At the DD-PBE0 on HSE06 geometries level, the tantalum-yttrium pair (Ta_Zr–Y_Zr) in m-zirconia (charge +1, spin 1/2, about C1 symmetry, nucleus: O with 1 Ta at 1.91 Å, 1 Zr at 2.22 Å and 1 Y at 2.23 Å, 2.86 Å from the atom with the most spin) shows an isotropic ¹⁷O hyperfine coupling a of -5.00 MHz, an axial ¹⁷O hyperfine coupling b (A∥ = a + 2b) of -5.08 MHz, a quadrupole coupling eQVzz/h of ¹⁷O of 0.87 MHz and a net spin on the atom (in its Voronoi cell) of 0.028 electrons.
At the HSE06 hybrid DFT level, the lutetium-titanium pair (Lu_Hf–Ti_Hf) in monoclinic hafnium oxide (charge +2, spin 3/2, about C1 symmetry, nucleus: O with 2 Hf at 2.12 to 2.23 Å and 1 Lu at 2.29 Å, 5.08 Å from the atom with the most spin) shows an isotropic ¹⁷O hyperfine coupling a of -15.3 MHz, an axial ¹⁷O hyperfine coupling b (A∥ = a + 2b) of -39.8 MHz, a quadrupole coupling eQVzz/h of ¹⁷O of -13.9 MHz, a field-gradient asymmetry η of 0.27, a net spin on the atom (in its Voronoi cell) of 0.802 electrons and a net s spin on the atom (in its PAW sphere) of 0.012 electrons.